Simulation summary

[DD-r2SCAN] zinc-blende GaAs (F-43m), Fe interstitial defect, spin-polarized, total moment 4 μB at charge state +2 and 3 μB at charge state +1, not the lowest-energy structure but a metastable one at charge state +1: (+2/+1) CTL above the VBM = 0.32 eV, (+2/+1) CTL below the CBM = 1.02 eV
[HISS] alpha-Al2O3 (R-3c), pair made of a substitutional F impurity at the O site and an O monovacancy, spin-polarized, total moment 0 μB at charge state +3 and 1 μB at charge state +2, not the lowest-energy structure but a metastable one at charge state +2 (remark: the pair isn't bound at some charges; this method missed its lab check): (+3/+2) CTL above the VBM = 4.44 eV, (+3/+2) CTL below the CBM = 5.01 eV
[HSE06] tungstenite (WS2) (P63/mmc), Al interstitial defect (remark: a lower state may be missing; a charge may not be stable; this method missed its lab check): (+3/+2) CTL above the VBM = 0.00 eV
[DD-r2SCAN] zinc-blende ZnSe (F-43m), vacancy of Se, in its lowest form at each charge (remark: not checked against measurements): (+2/0) CTL above the VBM = 1.62 eV, pressure coefficient of ε(+2/0) − EV = -149 meV/GPa, pressure coefficient of the (+2/0) transition level relative to the conduction band, as depth below the CBM = 219 meV/GPa